DFT results

Compound  System  Method  Remark  ⁷¹Ga quadrupolar coupling constant C_Q [MHz]
amorphous InGaZnO4 (cooled at 270 K/ps)  Ga atom (bonded to 4 O; 3.87 Å from the defect) at an O vacancy holding one H (charge -1; as H on metal; the missing O was bonded to 1 In, 1 Ga and 2 Zn; nearest metals Ga at 1.9 Å, In at 2.2 Å, Zn at 2.2 Å, Zn at 2.7 Å and Zn at 3.6 Å)  LAK on r2SCAN geometries  such values missed their lab check; a learned potential made the glass; it may ionize in a larger cell; metals trap two of the electrons, and in HSE06 such forms are almost never as stable as charge +1  19.9